## Sr5Si2As (space group #140)
r2SCAN results
net spin moment: 0.00 μ_B/atom

## CaBiF6 (space group R-3)
r2SCAN results
net spin moment: 0.00 μ_B/atom

## Yb2Cl3 (space group #12)
r2SCAN+rVV10 results
net spin moment: 0.00 μ_B/atom

## CeHTe (space group #194)
r2SCAN results
net spin moment: 0.33 μ_B/atom

## Zr3CoP2 (space group #11)
r2SCAN results
net spin moment: 0.00 μ_B/atom

## La6CAs2 (space group #14)
r2SCAN+rVV10 results
net spin moment: 0.00 μ_B/atom

## La6CP2 (space group #14)
r2SCAN+rVV10 results
net spin moment: 0.00 μ_B/atom

## trivanadium heptoxide (space group #4)
r2SCAN+U results
net spin moment: 0.10 μ_B/atom

## LuTa6Cl18 (space group R-3)
r2SCAN+rVV10 results
net spin moment: 0.00 μ_B/atom

## CaLa2Rh (space group P63/mmc)
r2SCAN results
net spin moment: 0.01 μ_B/atom

## MnCo (space group #221)
r2SCAN results
net spin moment: 2.02 μ_B/atom

## CsTlNpF6 (space group #149)
r2SCAN results
net spin moment: 0.33 μ_B/atom